Computed values

vdW-DF-cx predicts that Fr₂Li₂Hg₂Te₃Se (C2, monoclinic) (remark: doubtful: it includes the strain energy of another functional's geometry) has an enthalpy of mixing ΔH_mix from the I4̄m2 end members FrLiHgSe₂ and FrLiHgTe₂ of 5.935 meV/atom.